Calculated properties

SrCo₂O₄ in Pmmn by r2SCAN+U → 3d-projected electron count per Co site in the occupied bands 7.2, centroid of the occupied Co 3d PDOS (E_VBM = 0) -1.97 eV, 2p-projected electron count per O site in the occupied bands 5.1, centroid of the occupied O 2p PDOS (E_VBM = 0) -3.17 eV
Ba3In6Sn5 in Pmmn by DFT (r2SCAN) → 5s-projected electron count per Sn site in the occupied bands 1.5, centroid of the occupied Sn 5s PDOS (E_F = 0) -7.31 eV, 5p-projected electron count per Sn site in the occupied bands 2.9, centroid of the occupied Sn 5p PDOS (E_F = 0) -2.75 eV
Rb₈Bi₂Se in Immm by r2SCAN+rVV10 → 4p-projected electron count per Se site in the occupied bands 5.4, centroid of the occupied Se 4p PDOS (E_VBM = 0) -1.94 eV
Ba₂NpHfO₆ in C2/m by r2SCAN+U → 5d-projected electron count per Hf site in the occupied bands 1.7, centroid of the occupied Hf 5d PDOS (E_VBM = 0) -4.04 eV, 2p-projected electron count per O site in the occupied bands 5.0, centroid of the occupied O 2p PDOS (E_VBM = 0) -3.08 eV
Na₂HfGeSe₄ in P2/m by DFT (r2SCAN) → 5d-projected electron count per Hf site in the occupied bands 2.6, 4s-projected electron count per Ge site in the occupied bands 1.9, centroid of the occupied Ge 4s PDOS (E_VBM = 0) -6.60 eV, 4p-projected electron count per Ge site in the occupied bands 1.8, 4p-projected electron count per Se site in the occupied bands 4.8, centroid of the occupied Se 4p PDOS (E_VBM = 0) -2.99 eV
Sc4SbPSe2 in P2/m by DFT (r2SCAN) → 3d-projected electron count per Sc site in the occupied bands 1.9, centroid of the occupied Sc 3d PDOS (E_F = 0) -3.07 eV, 5s-projected electron count per Sb site in the occupied bands 1.5, centroid of the occupied Sb 5s PDOS (E_F = 0) -10.05 eV, 5p-projected electron count per Sb site in the occupied bands 4.0, centroid of the occupied Sb 5p PDOS (E_F = 0) -3.06 eV
Y₄PNS₂ in P2/m by DFT (r2SCAN) → 4d-projected electron count per Y site in the occupied bands 1.8, centroid of the occupied Y 4d PDOS (E_F = 0) -3.56 eV, 3p-projected electron count per P site in the occupied bands 3.9, centroid of the occupied P 3p PDOS (E_F = 0) -3.42 eV, 2p-projected electron count per N site in the occupied bands 4.2, centroid of the occupied N 2p PDOS (E_F = 0) -3.63 eV
Zr12AgZn3 in P4/mmm by DFT (r2SCAN) → 4d-projected electron count per Zr site in the occupied bands 3.3, centroid of the occupied Zr 4d PDOS (E_F = 0) -1.27 eV, 4d-projected electron count per Ag site in the occupied bands 9.7, centroid of the occupied Ag 4d PDOS (E_F = 0) -4.98 eV, 3d-projected electron count per Zn site in the occupied bands 9.9, centroid of the occupied Zn 3d PDOS (E_F = 0) -6.71 eV
P₄O₃S₆ in P2₁/m by r2SCAN+rVV10 → 3p-projected electron count per P site in the occupied bands 1.9, centroid of the occupied P 3p PDOS (E_VBM = 0) -5.05 eV, 2p-projected electron count per O site in the occupied bands 4.7, centroid of the occupied O 2p PDOS (E_VBM = 0) -5.58 eV, 3p-projected electron count per S site in the occupied bands 4.3, centroid of the occupied S 3p PDOS (E_VBM = 0) -1.99 eV
Ag₄Te in I4/m by DFT (r2SCAN) → 4d-projected electron count per Ag site in the occupied bands 9.9, centroid of the occupied Ag 4d PDOS (E_F = 0) -4.87 eV, 5s-projected electron count per Te site in the occupied bands 1.9, centroid of the occupied Te 5s PDOS (E_F = 0) -11.92 eV, 5p-projected electron count per Te site in the occupied bands 4.7, centroid of the occupied Te 5p PDOS (E_F = 0) -3.84 eV
Au₅In₄ in C2/m by DFT (r2SCAN) → 5d-projected electron count per Au site in the occupied bands 9.7, centroid of the occupied Au 5d PDOS (E_F = 0) -4.58 eV, 5s-projected electron count per In site in the occupied bands 1.2, centroid of the occupied In 5s PDOS (E_F = 0) -5.58 eV, 5p-projected electron count per In site in the occupied bands 2.1, centroid of the occupied In 5p PDOS (E_F = 0) -4.15 eV
Gd₂InSbO₇ in Imma by DFT (r2SCAN) → 5p-projected electron count per In site in the occupied bands 0.7, centroid of the occupied In 5p PDOS (E_VBM = 0) -3.23 eV, 5s-projected electron count per Sb site in the occupied bands 0.7, centroid of the occupied Sb 5s PDOS (E_VBM = 0) -8.12 eV, 5p-projected electron count per Sb site in the occupied bands 1.1, centroid of the occupied Sb 5p PDOS (E_VBM = 0) -4.85 eV
LiLa₂OsO₆ in P2₁/c by DFT (r2SCAN) → 5d-projected electron count per La site in the occupied bands 1.1, centroid of the occupied La 5d PDOS (E_VBM = 0) -4.01 eV, 4f-projected electron count per La site in the occupied bands 0.2, centroid of the occupied La 4f PDOS (E_VBM = 0) -2.98 eV, 5d-projected electron count per Os site in the occupied bands 5.2, centroid of the occupied Os 5d PDOS (E_VBM = 0) -4.45 eV
Ba₂AgAuSb₂ in P6̄m2 by r2SCAN+rVV10 → 5p-projected electron count per Ba site in the occupied bands 6.0, centroid of the occupied Ba 5p PDOS (E_F = 0) -14.08 eV, 4d-projected electron count per Ag site in the occupied bands 9.9, centroid of the occupied Ag 4d PDOS (E_F = 0) -5.23 eV, 5d-projected electron count per Au site in the occupied bands 9.8, centroid of the occupied Au 5d PDOS (E_F = 0) -4.94 eV
GdYAgIn in F4̄3m by DFT (r2SCAN) → 4d-projected electron count per Ag site in the occupied bands 9.8, centroid of the occupied Ag 4d PDOS (E_F = 0) -4.89 eV, 5s-projected electron count per In site in the occupied bands 1.2, centroid of the occupied In 5s PDOS (E_F = 0) -5.64 eV, 5p-projected electron count per In site in the occupied bands 2.7, centroid of the occupied In 5p PDOS (E_F = 0) -1.59 eV
Sc3OsC3 in Cmcm by DFT (r2SCAN) → 3d-projected electron count per Sc site in the occupied bands 1.8, centroid of the occupied Sc 3d PDOS (E_F = 0) -2.67 eV, 5d-projected electron count per Os site in the occupied bands 6.5, centroid of the occupied Os 5d PDOS (E_F = 0) -4.21 eV, 2p-projected electron count per C site in the occupied bands 3.4, centroid of the occupied C 2p PDOS (E_F = 0) -3.39 eV
YPdAu₂ in Pmmn by DFT (r2SCAN) → 4d-projected electron count per Y site in the occupied bands 2.2, centroid of the occupied Y 4d PDOS (E_F = 0) -3.09 eV, 4d-projected electron count per Pd site in the occupied bands 9.4, centroid of the occupied Pd 4d PDOS (E_F = 0) -2.79 eV, 5d-projected electron count per Au site in the occupied bands 9.6, centroid of the occupied Au 5d PDOS (E_F = 0) -4.79 eV
Ni₃Rh₇ in C2/m by DFT (r2SCAN) → 3d-projected electron count per Ni site in the occupied bands 8.7, centroid of the occupied Ni 3d PDOS (E_F = 0) -2.23 eV, 4d-projected electron count per Rh site in the occupied bands 8.2, centroid of the occupied Rh 4d PDOS (E_F = 0) -3.07 eV
K2Be(SO4)2·2H2O in P21/c by DFT (r2SCAN) → 3p-projected electron count per K site in the occupied bands 6.0, centroid of the occupied K 3p PDOS (E_VBM = 0) -10.89 eV, 1s-projected electron count per H site in the occupied bands 0.4, centroid of the occupied H 1s PDOS (E_VBM = 0) -7.51 eV, 3p-projected electron count per S site in the occupied bands 1.2, centroid of the occupied S 3p PDOS (E_VBM = 0) -5.94 eV
KInThBr₆ in P3̄1c by r2SCAN+rVV10 → 3p-projected electron count per K site in the occupied bands 6.0, centroid of the occupied K 3p PDOS (E_VBM = 0) -12.79 eV, 5s-projected electron count per In site in the occupied bands 2.0, centroid of the occupied In 5s PDOS (E_VBM = 0) -1.83 eV, 5p-projected electron count per In site in the occupied bands 0.8, 6d-projected electron count per Th site in the occupied bands 2.1
ordered TlIn₀.₅Ga₀.₅Te₂ in I4̄2m by r2SCAN+rVV10 → 6s-projected electron count per Tl site in the occupied bands 1.9, centroid of the occupied Tl 6s PDOS (E_VBM = 0) -4.95 eV, 6p-projected electron count per Tl site in the occupied bands 1.1, 5s-projected electron count per In site in the occupied bands 1.1, centroid of the occupied In 5s PDOS (E_VBM = 0) -5.86 eV, 5p-projected electron count per In site in the occupied bands 1.7
C6H16BrN in P21 by r2SCAN+rVV10 → 4p-projected electron count per Br site in the occupied bands 5.7, centroid of the occupied Br 4p PDOS (E_VBM = 0) -0.17 eV
IrNb₉S₂₀ in P1̄ by r2SCAN+rVV10 → 5d-projected electron count per Ir site in the occupied bands 7.4, centroid of the occupied Ir 5d PDOS (E_F = 0) -3.81 eV, 4d-projected electron count per Nb site in the occupied bands 4.0, 3p-projected electron count per S site in the occupied bands 4.4, centroid of the occupied S 3p PDOS (E_F = 0) -3.65 eV
Sc₅GeO₅ in C2/m by DFT (r2SCAN) → 2p-projected electron count per O site in the occupied bands 5.0, centroid of the occupied O 2p PDOS (E_F = 0) -5.61 eV
Li₄Nb₃V₃Sb₂O₁₆ in Cm by r2SCAN+U → 5p-projected electron count per Sb site in the occupied bands 1.4, centroid of the occupied Sb 5p PDOS (E_VBM = 0) -5.70 eV, 2p-projected electron count per O site in the occupied bands 5.0, centroid of the occupied O 2p PDOS (E_VBM = 0) -4.77 eV
CoPdAs₆ in C2/m by DFT (r2SCAN) → 4p-projected electron count per As site in the occupied bands 3.3, centroid of the occupied As 4p PDOS (E_F = 0) -4.24 eV
AgGa₂Al₅ in I4/mmm by DFT (r2SCAN) → 3p-projected electron count per Al site in the occupied bands 2.0, centroid of the occupied Al 3p PDOS (E_F = 0) -4.70 eV
Sr₂ZnSnSe₅ in Cmc2₁ by r2SCAN+rVV10 → 3d-projected electron count per Zn site in the occupied bands 10, centroid of the occupied Zn 3d PDOS (E_VBM = 0) -6.37 eV, 5s-projected electron count per Sn site in the occupied bands 1.3, centroid of the occupied Sn 5s PDOS (E_VBM = 0) -7.68 eV, 5p-projected electron count per Sn site in the occupied bands 2.0, 4p-projected electron count per Se site in the occupied bands 5.0
LaPdSb in P63mc by r2SCAN+rVV10 → 5d-projected electron count per La site in the occupied bands 2.0, centroid of the occupied La 5d PDOS (E_F = 0) -3.06 eV, 4f-projected electron count per La site in the occupied bands 0.2, centroid of the occupied La 4f PDOS (E_F = 0) -2.23 eV, 4d-projected electron count per Pd site in the occupied bands 9.3, centroid of the occupied Pd 4d PDOS (E_F = 0) -3.56 eV
Cs₂Cu₂NbTe₄ in C222 by r2SCAN+rVV10 → 5p-projected electron count per Cs site in the occupied bands 6.0, centroid of the occupied Cs 5p PDOS (E_F = 0) -10.15 eV, 3d-projected electron count per Cu site in the occupied bands 9.7, centroid of the occupied Cu 3d PDOS (E_F = 0) -3.46 eV, 4d-projected electron count per Nb site in the occupied bands 4.3, centroid of the occupied Nb 4d PDOS (E_F = 0) -3.24 eV
SrZrBi₂ in R3̄m by r2SCAN+rVV10 → 4d-projected electron count per Zr site in the occupied bands 2.8, centroid of the occupied Zr 4d PDOS (E_F = 0) -2.28 eV, 6s-projected electron count per Bi site in the occupied bands 1.7, centroid of the occupied Bi 6s PDOS (E_F = 0) -10.82 eV, 6p-projected electron count per Bi site in the occupied bands 4.1, centroid of the occupied Bi 6p PDOS (E_F = 0) -2.30 eV
Y₂Zr₃Rh₂ in C2/m by DFT (r2SCAN) → 4d-projected electron count per Y site in the occupied bands 2.0, centroid of the occupied Y 4d PDOS (E_F = 0) -1.53 eV, 4d-projected electron count per Zr site in the occupied bands 3.0, centroid of the occupied Zr 4d PDOS (E_F = 0) -1.94 eV, 4d-projected electron count per Rh site in the occupied bands 8.3, centroid of the occupied Rh 4d PDOS (E_F = 0) -3.15 eV